Computed values

Compound & Symmetry & System & Functional & Calculated smallest direct gap [eV] & Median optical transition energy [eV] & Energy relative to the unstrained structure [meV atom⁻¹] & Mean biaxial stress (tension positive) [GPa] \\
\hline
ordered Sn$_{0.75}$Ge$_{0.25}$O$_{2}$ & Immm & -2.4% (001) biaxial strain, out-of-plane dimension fixed & HSE06 & 3.631 & 12.35 & 28.55 & -17.34 \\